First-principles data

BaO8Se2Tl2 (space group R-3m, no. 166) was studied in DFT-HSE06 (remark: doubtful), where its hole mass (harmonic mean over directions) equals 2.726 m_e.

Within DFT-r2SCAN, Ba2BiCa2SbSe (space group I4mm, no. 107) is found to have a mean electron effective mass of 0.25 electron masses.